Computed values

[SevenNet-0 (machine-learned potential)] FeCo2Ni [P4mm]: frequency of the lowest Γ-point optical mode (negative values denote imaginary frequencies) = 120.0 cm-1